Y3GaO6 [R-3] by DFT-r2SCAN -> magnetic moment per atom 0.00 μB per atom
GdSn [Cmcm, orthorhombic], (001) facet by DFT-r2SCAN -> E_vac − EF 3.57 eV
GeSb3Se6 [R3, rhombohedral] by vdW-DF-cx -> density 5.54 g cm⁻³, energy relative to the most stable decomposition products 118 meV per atom, total DOS at the Fermi energy 0.41 per eV per atom
Sr3SiO5 [I4/mcm] by DFT-r2SCAN -> density 4.83 g cm⁻³, energy relative to the most stable decomposition products 11 meV per atom, cohesive energy per atom 5.91 eV atom⁻¹